Computed values

Calculations on Ba2GeSi3O10 (space group P21, No. 4) with r2SCAN+rVV10 yield a K_0 of 57 GPa.
Calculations on PtSiSb (space group Pbca) with r2SCAN+rVV10 yield a K_0 of 140 GPa.
With r2SCAN+rVV10, we obtain for Nb5Al (space group Cmmm, No. 65) a K_0 of 170 GPa.
Calculations on CaAuBi (space group P63mc) with r2SCAN+rVV10 yield a K_0 of 60 GPa.
Calculations on Sr2Pd10H (space group Cmm2, No. 35) with DFT-r2SCAN yield a K_0 of 117 GPa.
With DFT-r2SCAN, we obtain for Ni3IrGe4 (space group Pm, No. 6) a K_0 of 160 GPa.
Calculations on CaAg2Zn3 (space group P6/mmm, No. 191) with DFT-PBEsol yield a K_0 of 79 GPa.
Calculations on Lu2MgTe4 (space group Fd-3m, No. 227) with r2SCAN+rVV10 yield a K_0 of 47 GPa.